According to DFT-PBEsol, WCuAl2 (space group I4/mmm) has an elastic constant C13 of 125.5 GPa, an elastic constant C33 of 224.3 GPa, an elastic constant C44 of 67.02 GPa, a Poisson's ratio (Hill average) of 0.327, a longitudinal speed of sound in a polycrystal of 5.365 km/s and a transverse speed of sound in a polycrystal of 2.720 km/s.